Calculated properties

Task: estimate the r2SCAN result for HgPb<sub>5</sub>Bi<sub>2</sub> (I4/mmm).
Answer: calculated bandgap 0.00 eV